r²SCAN gives the Ru-Cu-Al compound Ru$_2$CuAl$_3$ [Cmmm] (at 2.5 GPa) a longest Al–neighbour distance in the first coordination sphere of 3.039 angstrom and a volume strain ε$_V$ of -1.270 %.